formula, space group, case, method, remark, result
Hf2CoCu3Al2, P3m1, "neutral Hf vacancy (8-fold site), 32-atom cell, from the pure elements", optB88-vdW, doubtful: it includes the strain energy of another functional's geometry, formation energy 3.11 eV
cubic NbRu₂Fe intermetallic, Fm3̄m, "neutral antisite niobium on the ruthenium sublattice, 32-atom cell, from the pure elements", r²SCAN, -, formation energy 1.13 eV
trigonal Li₂TeCl₆, P3̄1m, "2D form, 3 layers", r2SCAN+D3(BJ)-ATM, -, calculated band gap 3.07 eV
W3MoS4Te4, Cm, "sheet, 1 layer", SOGGA, -, calculated band gap 1.31 eV
tetragonal NiZnAs (nickel zinc arsenide), P4/nmm, -, HSE, -, calculated band gap 0.00 eV
In2Al2PAs3, P-4m2, "Se substituting for P, 1 in 4", r²SCAN, -, lattice constant a 4.149 Å; lattice constant c 11.73 Å; mean distance from the doped site to its 4 nearest neighbours 2.713 Å; change in volume per atom 1.415 %
Sc5TiAs6, C2/m, "(010) surface, 5.7 Å film", r2SCAN+SOC, doubtful: it includes the strain energy of another functional's geometry, surface energy 1.51 J/m²
tetragonal HfPd₄Zn₅ intermetallic, P4/mmm, "(101) face, 9.1 Å film", r²SCAN, -, mean distance to the nearest neighbour 2.580 Å; distance between the film's outermost nuclei 8.201 Å; shortest distance between two atoms 2.524 Å
orthorhombic Ba₂CdP₂ (barium cadmium phosphide), Cmc2₁, "(100) face, 4.4 Å film", GGA-PBEsol, -, ionization potential 2.52 eV
orthorhombic Cs₂K₂TeSe, Imma, -, PET-OMat-S (machine-learned potential), -, volume 45.3 Å³ per atom
TiCr2Mn, F-43m, "neutral Mn-on-Cr antisite (next to 4 Cr and 4 Mn), 32-atom cell, from the pure elements", GGA-PBEsol, -, formation energy -0.07 eV
Nb2Mo2S3Se5, Cm, "As substituting for Se (site 1 of 5), 1 in 15", rVV10, doubtful: the cell isn't fully relaxed, density of states within about 0.4 eV of the Fermi level 0.521 states/eV per atom
hexagonal Ni₂PTe₂, P6₃/mmc, "iron dopant on a nickel site, 1 in 12", vdW-DF2, doubtful: it includes the strain energy of another functional's geometry, substitution energy 0.30 eV
SrAuP, P213, "(001) surface, 9.8 Å film", GGA-PBEsol, -, ionization potential 3.75 eV
monoclinic Ir₂CoGe₄ (iridium cobalt germanide), C2/m, -, r2SCAN+rVV10, doubtful: it includes the strain energy of another functional's geometry, formation energy -0.20 eV per atom
Sc3BC3, P4/mmm, "neutral Sc vacancy (6-fold site), 28-atom cell", SOGGA, -, density of states within about 0.4 eV of the Fermi level 0.247 states/eV per atom